## OH-terminated α-cristobalite SiO2(101) with 4.9 single Si-OH groups per nm², band of the Si-O stretch of OH bonded to Si (mixed with the bend of OH bonded to Si; motion of the slab's own bonds; 6 modes per cell) at the reacting site before the step O-H* + SiMe2(NMe2)2 → O-SiMe(NMe2)2* + CH4, 1.6 nm² per periodic cell
DFT-PBEsol results
avg. bond length (stretching bonds): 1.641 Å